First-principles data

According to r2SCAN on HSE06 geometries, a complex of Sn at a substitutional site and O at a substitutional site in diamond (C) (charge -1, spin 1/2, about C1 symmetry, nucleus: C with 1 O at 1.30 Å and 3 C at 1.50 to 1.55 Å, 3.06 Å from the atom with the most spin) (remark: in a test radical the isotropic part was over 25% off the all-electron value) has a carbon-13 contact hyperfine coupling of 32.4 MHz and an axial component b of the carbon-13 hyperfine tensor (A∥ = a + 2b) of 5.56 MHz.

At the ωB97M-V//ωB97X-D3(BJ) level, the gas-phase ligand exchange Mo((CH3)3CN)2(N(CH3)2)2 + Al(CH3)3 → Mo((CH3)3CN)2(N(CH3)2)(CH3) + Al(N(CH3)2)(CH3)2 (remark: not checked against measurements) shows a H(products) − H(reactants) at 298 K of -27.8 kJ/mol, a ΔG_r at 1 bar and 100 °C of -24.9 kJ/mol, a ΔG_r at 1 bar and 200 °C of -25.2 kJ/mol, a ΔG_r at 1 bar and 300 °C of -25.6 kJ/mol and a ΔG_r at 1 bar and 400 °C of -26.2 kJ/mol.

According to r2SCAN on r2SCAN+rVV10 geometries, a Hf atom (bonded to 4 I, and to 2 O of the surface) of intact adsorbed HfI4 on bare anatase TiO2(101) (coverage 0.86 per nm²) has a ground-state Bader charge of Hf of 2.28 e, a net Bader charge of the core-ionized hafnium atom, core-hole charge included of 2.12 e and a Bader electrons gained by the adsorbate upon core-hole creation (overestimates the charge transfer) of 0.40.

According to HSE06 on r2SCAN+rVV10 geometries, Sc,H-codoped polar orthorhombic ZrO2 (Pca2₁) with Sc on 6.25% of cation sites and H on 3.12% of anion sites (0 GPa, one Zr30Sc2O62H2 quasirandom supercell, spatially uniform +P to −P switching, tetragonal pathway) (remark: not checked against measurements) has a ferroelectric switching barrier of 39.9 meV per formula unit.

At the r2SCAN+rVV10 on rescaled PBEsol geometries level, TiN(243) surface in Fm-3m, cubic (unreconstructed (111)-vicinal surface (N termination), PBEsol lowest-energy edge at midway μ, N least coordinated with 3 neighbours, 1 fewer N per period than bulk and terraces) (remark: not checked against measurements) shows a surface energy σ (chemical potentials midway between the pure elements' limits) of 3.05 J/m2.

According to rev-vdW-DF2, the reaction IrCl(CO)3* → Ir(CO)3* + Cl* on Si-terminated IrSi(011) (axes b < a < c) precovered with 7.6 Cl per nm² (slab area 1.57 × 10⁻¹⁴ cm² per cell) (remark: the barrier may be far too high, as the path may not begin at the reactant's lowest pose; the layer rearranges into a higher form than its reference, and a lower one may exist) has a d(Ir–Cl) at the transition state for the bond being cleaved of 3.59 Å, a modulus of the imaginary harmonic frequency of the transition structure on a rigid slab of 139 cm⁻¹, a Q_ads^TS (Bader, net) of -1.07 e and a ZPVE correction to the forward barrier height of -0.02 eV.

According to HSE06 ΔSCF on r2SCAN+rVV10 geometries, an F atom (bonded to C; F-C 1.43 Å; one of 2 alike) of intact adsorbed hexafluorobutadiene on bare m-HfO2(001) surface (adsorbed at a surface density of 0.95 × 10¹⁴ per cm²) (remark: its lab check passed, but had no case like this; the surface is metastable, as it has a lower form; at best metastable, as a reacted form is lower; a bond of the surface opens) has a F 1s BE (vs. E_vac of the adsorbate-free surface, one-point calibration to experiment) of 691.37 eV.

At the r2SCAN with half a core hole level, an O atom (neighbours Ga at 1.83 Å (which has 4 O), In at 2.13 Å (5 O), In at 2.16 Å (6 O)) in a-InGaZnO (In:Ga:Zn = 2:1:1) (non-defective cell, melt-quench realization 5, spectrum broadened by 1 eV, photon energies calibrated using the experimental ZnO peak) (remark: not checked against measurements; a learned potential made the glass) shows a σ_peak (O K-edge absorption, 1st of 3 peaks) of 0.96 Mb, a X-ray absorption cross-section σ at the 2nd of 3 O K-edge peaks of 1.02 Mb and a photoabsorption cross-section σ at the 3rd of 3 O K-edge peaks of 0.83 Mb.

According to transition-state theory on HSE06-D3(BJ)//r2SCAN+rVV10 with a CCSD(T) cluster correction, the reaction O-SiMe2Cl* + H2O → O-SiMe2(OH)* + HCl (co-reactant's ligand exchange; following O-H* + SiMe2Cl2 → O-SiMe2Cl* + HCl; the grafted Si is bonded to one O of the surface) on amorphous SiO2 with 4.1 OH per nm² (1.45 nm² cell) (remark: r2SCAN+rVV10 missed its lab check on barriers; one patch of a glass that a learned potential made) has a log10 reaction rate (s⁻¹ per free site, from the gas, 1 Torr, 100 °C) of -8.1, a log10 reaction rate (s⁻¹ per free site, from the gas, 1 Torr, 200 °C) of -6.3, a log10 reaction rate (s⁻¹ per free site, from the gas, 1 Torr, 300 °C) of -5.1, a log10 reaction rate (s⁻¹ per free site, from the gas, 1 Torr, 400 °C) of -4.2, a log10(k/s⁻¹) from the adsorbed state at 100 °C of -4.3 and a log10(k/s⁻¹) from the adsorbed state at 200 °C of -1.4.

At the harmonic transition-state theory on RPBE//rev-vdW-DF2 level, the reaction MoCp(CO)2* → Mo(CO)2* + (Cp)* on Mo(110) precovered with 11.4 O per nm² (slab area 1.75 × 10⁻¹⁴ cm² per cell) (remark: the layer has a lower arrangement that the search missed; the barrier may be far too high, as the path may not begin at the reactant's lowest pose; the surface itself rearranges; the layer rearranges into a higher form than its reference, and a lower one may exist; the saddle is mainly another motion than the bond's breaking) shows a decadic logarithm of the forward rate coefficient in s⁻¹ at 200 °C of -17.8, a decadic logarithm of the forward rate coefficient in s⁻¹ at 300 °C of -12.2 and a decadic logarithm of the forward rate coefficient in s⁻¹ at 400 °C of -8.2.

According to harmonic transition-state theory on rev-vdW-DF2, the reaction Rh(CH2CHCH2)3* → Rh(CH2CHCH2)2(CH2CHCH)* + H* on Rh(111) precovered with 7.6 CO per nm² (1.57 nm² cell) (remark: this method missed its lab check on clean surfaces' barriers; an adsorbed state may be short-lived; may be too fast, as any rise to the separated fragments isn't counted) has a decadic logarithm of the forward rate coefficient in s⁻¹ at 200 °C of 9.6, a decadic logarithm of the forward rate coefficient in s⁻¹ at 300 °C of 10.2 and a decadic logarithm of the forward rate coefficient in s⁻¹ at 400 °C of 10.7.

According to transition-state theory with Eckart tunneling on PW6B95-D3(BJ)//ωB97X-D3(BJ), the oxidative addition PtCl2(CO)(g) + HF(g) → PtHCl2F(CO)(g) (remark: the same calculation in ωB97M-V missed its lab check on rates; may be far slower at low pressure) has a log10 of the high-pressure-limit rate constant (cm³ molecule⁻¹ s⁻¹) at 100 °C of -29.4, a log10 of the high-pressure-limit rate constant (cm³ molecule⁻¹ s⁻¹) at 200 °C of -25.9, a log10 of the high-pressure-limit rate constant (cm³ molecule⁻¹ s⁻¹) at 300 °C of -23.6 and a log10 of the high-pressure-limit rate constant (cm³ molecule⁻¹ s⁻¹) at 400 °C of -21.9.

According to ωB97M-V/SMD//B3LYP-D4, the third transition state in the aqueous cleavage of the Si-N bond of Si(NH2)F2-N(SiH3)2 (a cluster model of silicon nitride) by H3PO4 with H3O⁺ (3 further explicit waters, etchant at 1 mol/L, its parts already together, associative path; at this point: H transfer) has a Wiberg bond index of the Si–N bond to the leaving group of 0.56, a partial charge on the central Si from IAO population analysis of 1.86 e and an IAO-derived partial atomic charge on the N being displaced of -1.22 e.

According to PBEsol on HSE06 geometries, a complex of interstitial Cr and Au at a substitutional site in diamond cubic Si (q = 0, S = 3/2, approximately C_3v symmetry) (remark: may be spin-contaminated; sensitive to the k-mesh) has a summed spin population Σρ(Au) of -0.09 electrons, a summed spin population Σρ(Cr) of 2.65 electrons and a summed spin population Σρ(Si) of 0.44 electrons.

At the DD-PBE0 on HSE06 geometries level, a complex of a missing Sn atom and substitutional Sb on the Sn site in rutile SnO2 in P42/mnm, tetragonal (charge -2, spin 1/2, about C1 symmetry, nucleus: Sn with 6 O at 2.02 to 2.08 Å, 2.06 Å from the atom with the most spin) (remark: not fully relaxed; the isotropic part lacks core polarization) shows an isotropic ¹¹⁹Sn hyperfine coupling constant A_iso of 246 MHz and an A_dip(¹¹⁹Sn) (A∥ = A_iso + 2A_dip) of 5.27 MHz.

At the r2SCAN+rVV10 level, the reaction Si-C + H2S → Si-SH + H-C of one molecule with one Si-C bond in amorphous Si42C10O64 cell representing H-free SiOC with 9 at.% C (one representative site: d(Si–C) = 1.88 Å, attacked Si neighbors 2 O + 2 C, leaving C neighbors 4 Si, ∠Si–C–Si = 87°, 109°, 139° from this bond) (remark: barely checked against measurements; the glass is a bond-switching model; probably about 0.2 eV too low, to judge by coupled cluster on molecules) shows a reaction barrier measured from the free molecule and the empty glass of 1.84 eV and an E_a (from the molecule's lowest state next to the bond) of 2.30 eV.

According to r2SCAN, an O atom (bonded to 2 In and 1 Ga; 2.60 Å from the defect) at an O vacancy holding two H (charge +2; as one H on metal and a hydroxyl; the missing O was bonded to 3 In and 1 Zn; nearest metals In at 2.1 Å, In at 2.3 Å, Zn at 2.3 Å, In at 2.6 Å and Ga at 3.3 Å) in a-InGaZnO (In:Ga:Zn = 4:1:1) (remark: not checked against measurements; a learned potential made the glass; without the cell's charged background, about 0.2 eV higher per unit of positive charge; with the core hole its sign may differ) has an initial-state O 1s core-level binding energy shift relative to the O average in the defect-free film of 0.25 eV and an O 1s binding energy shift without final-state effects, relative to the same atom in the absence of the defect of 0.17 eV.

At the DD-PBE0 on HSE06 geometries level, a complex of substitutional F on the O site and substitutional Ca on the Y site in cubic Y2O3 in Ia-3, cubic (charge -1, spin 1/2, on the Y site with 6 O at a mean 2.28 Å, about C1 symmetry, nucleus: O with 4 Y at 2.21 to 2.28 Å, 2.25 Å from the atom with the most spin) (remark: the sign means little, as η is near 1) shows a ¹⁷O quadrupole coupling constant of 0.86 MHz.

According to HSE06 ΔSCF on r2SCAN geometries, a Ga atom (neighbours O at 1.89, 1.89, 1.91, 2.00 and 2.07 Å; nearest metal Ga at 3.08 Å; 2.56 Å from the defect) at interstitial H (charge +1; as a hydroxyl; nearest metals Ga at 2.3 Å, Ga at 2.5 Å, Ga at 2.6 Å, In at 2.8 Å and In at 2.9 Å) in amorphous In-Ga oxide (In:Ga = 1:2) (remark: not checked against measurements; a learned potential made the glass; without the cell's charged background, about 0.2 eV higher per unit of positive charge) has a Ga 2p chemical shift in binding energy, referenced to the average of all Ga sites in the defect-free film of 0.18 eV.

According to HSE06, a complex of substitutional F on the O site and substitutional C on the O site in corundum (Al2O3) (charge +1, spin 1, about C1 symmetry, nucleus: O with 4 Al at 1.84 to 2.01 Å, 2.73 Å from the atom with the most spin) (remark: the ground state is unsure) has a spin-up minus spin-down p occupation in the atom's PAW sphere of 0.032 electrons.

According to HSE06 on r2SCAN geometries, an O atom (bonded to 2 Ga and 1 Zn; 3.71 Å from the defect) at an O vacancy holding one H (charge -1; as H on metal; the missing O was bonded to 2 Ga and 1 Zn; nearest metals Ga at 1.5 Å, Ga at 1.5 Å, Zn at 2.0 Å, Zn at 3.8 Å and In at 3.8 Å) in amorphous form of InGaZnO4 (remark: such values missed their lab check; a learned potential made the glass; metals trap two of the electrons, and in HSE06 such forms are almost never as stable as charge +1) has a C_Q (e²qQ/h) of ¹⁷O of 4.97 MHz.

According to r2SCAN, a free-standing 2.94 nm thick (0001) film of Ta2N in P-3m1 (18 atomic layers, both faces Ta-terminated and cut 1.26 Å above the next N layer) has a geometry-optimised interlayer separation (layers 1 and 2 from the top) of 1.235 Å, a geometry-optimised interlayer separation (layers 2 and 3 from the top) of 1.232 Å and a geometry-optimised interlayer separation (layers 3 and 4 from the top) of 2.369 Å.

At the harmonic transition-state theory on r2SCAN+rVV10//rev-vdW-DF2 level, the decomposition of adsorbed SiI2OH to adsorbed SiIOH and adsorbed I on the silicon-terminated (10-11) face of hexagonal MoSi2 (remark: the same calculation in rev-vdW-DF2 missed its lab check on barriers; the barrier may be too low, as DFT didn't follow the whole path) shows a decadic logarithm of the forward rate coefficient in s⁻¹ at 200 °C of 11.4, a decadic logarithm of the forward rate coefficient in s⁻¹ at 300 °C of 11.6 and a decadic logarithm of the forward rate coefficient in s⁻¹ at 400 °C of 11.8.

At the ωB97M-V/C-PCM//B3LYP-D4 level, the aqueous cleavage of the Si-N bond of Si(NHSiH3)F2-NHSiH3 (a cluster model of silicon nitride) by HF2⁻ with NH4⁺ (3 further explicit waters, etchant at 1 mol/L, its parts already together, associative path) (remark: this method missed its lab check; ωB97M-V's Si-N barriers are far below those from measured etch rates) shows a ΔG‡ at 25 °C (maximum rise in G from the reactants or any prior minimum) of 38.4 kJ/mol and a per-bond log10 TST rate (rate in s⁻¹) for 1 M preassociated etchant at T = 25 °C of 6.1.